Computed values

PBEsol run on NaGaSiGeO6 in C2 finished: energy of mixing from NaGaSi2O6 and NaGaGe2O6 in the C2/c structure = 3.635 meV/atom